Calculated properties

| Crystal | System | Functional | Remark | Result |
|---|---|---|---|---|
| surface reaction H2O* + F* → HF* + OH* on an Al/Cu-terminated θ-CuAl2(101) slab | - | optB88-vdW//rev-vdW-DF2 | not checked against measurements | energy of reaction with all species adsorbed separately 0.66 eV |
| elementary step Si3H8* → SiH3SiH2* + SiH3* over the Si termination of NbSi2(10-12) covered by an additional 13.7 Si atoms per nm² | A = 1.53 nm² | r2SCAN+rVV10//rev-vdW-DF2 | not checked against measurements; the layer has a lower arrangement that the search missed | energy of reaction with all species adsorbed separately -1.26 eV |
| Cl-terminated m-HfO2(-111) (9.2 Cl nm⁻²) | ligand transfer Cl* + SiI(CH3)3 → I* + SiCl(CH3)3, which hands I to a top Hf atom (originally bonded to 4 O and 3 Cl), cell area 1.31 nm² | RPBE//r2SCAN+rVV10 | not checked against measurements; a far lower form of the product probably exists; includes the strain of a crowded layer | energy of the separated products relative to the separated reactants 0.25 eV; reaction energy before product desorption, relative to the separated reactants 2.94 eV |
| Ge(100)-(2×1), with one OH and one H on each dimer, and every OH on the same side of the row | etch step (*Ge)2(*GeH)Ge(OH) + HCl(g) → (*Ge)(*GeH)GeCl(OH) + *GeH (HCl breaking the Ge-Ge back bond), at the Ge that starts bonded to O at 1.80, Ge at 2.44, Ge at 2.45 and Ge at 2.52 Å, whose 2.45 Å bond breaks, 1.28 nm² cell | HSE06-D3(BJ)//r2SCAN+rVV10 with a ωB97M-V cluster correction | not checked against measurements | relative energy of the product (separated reactants = 0) -0.13 eV |
| reaction Al(N(CH3)2)2(Me-amd)* → Al(N(CH3)2)2* + Me-amd* on Al-terminated Ni2Al3(10-11) | Me-amd: N,N'-dimethylacetamidinate | rev-vdW-DF2 | this method puts whole depositions too far uphill | energy of reaction with all species adsorbed separately -0.45 eV |
| the reaction N2O* → NO* + N* on Ru(0001) precovered with 1.3 cod per nm² | 1.59 nm² cell, cod: 1,5-cyclooctadiene | rev-vdW-DF2 | not checked against measurements | energy of reaction with all species adsorbed separately -2.13 eV |
| cyclo[C(CHCH3)CHCHCHCH]* + * → cyclo[C(CCH3)CHCHCHCH]* + H* on CoSi2(110) (Co/Si-terminated) | - | optB88-vdW//rev-vdW-DF2 | not checked against measurements; the surface itself rearranges | energy of reaction with all species adsorbed separately 0.06 eV |
| dissociation of adsorbed CCHCHCHO into adsorbed CHCHCHC and O on Pt(111) | - | r2SCAN+rVV10//rev-vdW-DF2 | not checked against measurements | energy of reaction with all species adsorbed separately 0.41 eV |
| the reaction Al(CH3)2ClF* → Al(CH3)ClF* + CH3* on Al-terminated D023-ZrAl3(110) | - | r2SCAN+rVV10//rev-vdW-DF2 | this method puts whole depositions too far uphill | energy of reaction with all species adsorbed separately -0.19 eV |
| Si(100)-(2×1) passivated with one Cl per dimer atom (two per dimer) | etch step (*Si)2SiCl2 + Br(g) → (*Si)SiBrCl2 + *Si• (Br• breaking the Si-Si back bond; once the site has reacted with 1 Cl2), cell area 1.18 nm² | HSE06-D3(BJ)//r2SCAN+rVV10 with a CCSD(T) cluster correction | not checked against measurements; includes the strain of a crowded layer; the path was followed in a higher electronic state; without the halogen atom's spin-orbit coupling | energy of reaction, separated reactants to product -1.79 eV |
| reaction MoO2(acac)2* → MoO2(CH3C(O)CHC(CH2)O)(acac)* + H* on Mo(111) | acac: acetylacetonate | r2SCAN+rVV10//rev-vdW-DF2 | this method puts whole depositions too far uphill | energy of reaction with all species adsorbed separately -1.42 eV |
| splitting of surface-bound SiHF2 into surface-bound SiF2 and one hydrogen adatom on the molybdenum/silicon-terminated (110) face of tetragonal MoSi2 | - | RPBE//rev-vdW-DF2 | not checked against measurements | energy of reaction with all species adsorbed separately 0.03 eV |